First-principles data

* Ta₃W₂Mo (P3m1): PBEsol lowest ω_opt(Γ) (< 0 if imaginary) 136.7 cm⁻¹
* YScCr₂O₈ (I4̄m2): PET-OMat-S (machine-learned potential) lowest ω_opt(Γ) (< 0 if imaginary) 108.0 cm⁻¹